Formula; Case; Theory; Remark; Result
Ta single atom on free-standing 1L 1H-MoS2 with an opposite-face S divacancy at minimum separation, at 2% biaxial tensile strain; at its adsorption site; r²SCAN+rVV10; this method missed its lab check; perpendicular distance from the mid-plane of the sheet 1.63 Å
one Cs atom on suspended monolayer 1H-MoS2 where the two S atoms of one column are both exchanged for O; at its adsorption site; r²SCAN+rVV10; this method missed its lab check; perpendicular distance from the mid-plane of the sheet 3.91 Å
isolated In atom on suspended defect-free single-layer 2H-MoS2, strained 6% biaxially in tension; at its adsorption site; r²SCAN+rVV10; this method missed its lab check; perpendicular distance from the mid-plane of the sheet 3.60 Å
one phosphorus atom on suspended defect-free monolayer 1H-WS2; at a site where it displaces an atom of the sheet; r²SCAN+rVV10; bonds of the sheet break open; "perpendicular distance to the sheet mid-plane 1.55 Å; lateral distance from the defect center 1.78 Å; minimum interatomic distance d_min between guest phosphorus and the sheet's sulfur 1.94 Å; minimum interatomic distance d_min between guest phosphorus and the sheet's tungsten 2.41 Å"